PBEsol on HSE06 geometries predicts that Be on B's site next to Be on B's site in h-BN (P63/mmc) (at the measured lattice, charge +1, spin 3/2, about C1 symmetry) has a N↑ − N↓ summed over all B atoms of 0.01 electrons, a N↑ − N↓ summed over all Be atoms of 0.04 electrons and a N↑ − N↓ summed over all N atoms of 2.95 electrons.
DD-PBE0 on HSE06 geometries predicts that B on Si's site next to Hf on Si's site in β-Si3N4 (P63/m) (charge 0, spin 1/2, about Cs symmetry) has a N↑ − N↓ summed over all B atoms of -0.01 electrons, a N↑ − N↓ summed over all Hf atoms of -0.01 electrons, a N↑ − N↓ summed over all N atoms of 1.01 electrons and a N↑ − N↓ summed over all Si atoms of 0.01 electrons.